Computed values

Within HISS, K2MnHgCl6 (P-1) (remark: not the ground state) is found to have a net spin moment of 0.50 μB/atom.
Within DFT-PBEsol, a (110)-oriented surface of Mn$_{2}$NiAl$_{3}$ (P4/mmm, #123) (3.9 Å thick layer) is found to have a net spin moment of 0.96 μB/atom.
Fe$_{4}$Co$_{6}$AlGa (C2/m, #12) was studied in OFR2, where its net spin moment equals 1.64 μB/atom.
A (100) film of NbPt (~9 Å thick, outermost Nb replaced by V) was studied in SCAN+rVV10, where its net spin moment equals 0.44 μB/atom.